## NH3* → NH2* + H* on EtCp-precovered Ir(211) (1.6 EtCp/nm²), 1.82 nm² cell
rev-vdW-DF2 results
r(N···H) of the scissile bond in the transition structure: 1.57 Å
ν_imag of the transition state (magnitude, slab frozen): 967 cm^-1
Bader charge on the adsorbate in the transition state (net): -0.12 e
ZPE(TS) − ZPE(reactant state): -0.23 eV